First-principles data

Compound	Symmetry	Case	Theory	Remark	Defect–defect interaction energy (negative if attractive) [eV]
Cu5SbAs2Se8	P1	close pair	HSE06 hybrid DFT	doubtful: it includes the strain energy of another functional's geometry	-1.628
Li17CoO18	Cm	close pair	HSE06 hybrid DFT	doubtful: two programs disagree under PBEsol	-3.885
trigonal Hf₂W₁₀Mo₉C₂₁	P31m, #157	near pair	DFT (PBEsol)	doubtful	0.157
monoclinic Pt₁₆Au₂Ag₉	C2/m, #12	long dopant–dopant distance	HISS	doubtful: it includes the strain energy of another functional's geometry	0.028
triclinic Ir₄SnP₁₁	P1, #1	long dopant–dopant distance	PET-OMAD-S (machine-learned potential)	-	-0.256
monoclinic Ca₆Ag₅PdAl₉	Cm, #8	near pair	PET-OMat-S (machine-learned potential)	-	0.004
CdIn5Ga2As6Sb2	Cm	middle pair	r2SCAN meta-GGA	doubtful	-0.021
Ta4CrCo7	Cm	close pair	HSE06 hybrid DFT	doubtful: it includes the strain energy of another functional's geometry	10.36